First-principles data

GGA-PBEsol run on orthorhombic HfZrMo₂N₄ [Pmm2], -2% biaxial strain in the (001) plane finished: near-Fermi-level density of states (DOS, window half-width ≈ 0.2 eV) = 0.304 states/eV per atom, energy relative to the unstrained structure = 17.79 meV per atom, average in-plane stress (σ_xx + σ_yy)/2 (tensile > 0) = -13.61 GPa
GGA-PBEsol run on La3Sc [Imm2], +2.4% uniaxial strain along [010] (remark: doubtful: the average over energy may be far from the value at the Fermi level itself, and can even change the other way) finished: near-Fermi-level density of states (DOS, window half-width ≈ 0.2 eV) = 1.688 states/eV per atom
GGA-PBEsol run on orthorhombic NbMoRuCo [Pmmm], +0.5% biaxial strain in the (100) plane finished: near-Fermi-level density of states (DOS, window half-width ≈ 0.2 eV) = 1.071 states/eV per atom, average Fermi velocity = 4.438 10⁵ m/s, energy relative to the unstrained structure = 0.466 meV per atom, average in-plane stress (σ_xx + σ_yy)/2 (tensile > 0) = 1.317 GPa
GGA-PBEsol run on Ga2AsSb [R3m], on the lattice of In2AsSb (remark: doubtful) finished: near-Fermi-level density of states (DOS, window half-width ≈ 0.2 eV) = 0.067 states/eV per atom
GGA-PBEsol run on HfVNbN3 [Imm2] finished: near-Fermi-level density of states (DOS, window half-width ≈ 0.2 eV) = 0.430 states/eV per atom
GGA-PBE run on orthorhombic SrFePt [Imma], +2.4% uniaxial strain along [100] finished: near-Fermi-level density of states (DOS, window half-width ≈ 0.2 eV) = 0.796 states/eV per atom, near-E_F spin polarization = -54.37 %, maximum spin magnetic moment on a single atom = 2.680 μ_B
r²SCAN run on B1 HoP (remark: not the ground state) finished: near-Fermi-level density of states (DOS, window half-width ≈ 0.2 eV) = 0.073 states/eV per atom, near-E_F spin polarization = 24.72 %, maximum spin magnetic moment on a single atom = 3.882 μ_B; vs experimental value: ordered moment = 8.8 μB (NaCl type, for Ho, low temperature, neutron diffraction)
rev-vdW-DF2 run on 1T-TiSe₂ finished: near-Fermi-level density of states (DOS, window half-width ≈ 0.2 eV) = 0.309 states/eV per atom, average Fermi velocity = 3.856 10⁵ m/s
PBE+D3(BJ) run on monoclinic TaTiS₂Se₂ [C2/m] finished: near-Fermi-level density of states (DOS, window half-width ≈ 0.2 eV) = 0.423 states/eV per atom
GGA-PBEsol run on Zr₂HfSnTe₈, two-dimensional crystal, +1.6% biaxial strain in its plane finished: near-Fermi-level density of states (DOS, window half-width ≈ 0.2 eV) = 0.326 states/eV per atom
GGA-PBE run on TiN finished: near-Fermi-level density of states (DOS, window half-width ≈ 0.2 eV) = 0.423 states/eV per atom, average Fermi velocity = 7.048 10⁵ m/s
DFT-LDA run on orthorhombic ZrW₂TiSi₄ [Pmm2], at 4 GPa finished: near-Fermi-level density of states (DOS, window half-width ≈ 0.2 eV) = 0.372 states/eV per atom